First-principles data

Sc2FeZn (P4/mmm, No. 123)
functional: r2SCAN
cell volume per atom: 17.7 Å³ per atom

Sr2Ca3LaTe6 (C2/m, No. 12)
functional: r2SCAN+rVV10
electronic density of states N(EF) with SO coupling: 0.25 per eV per atom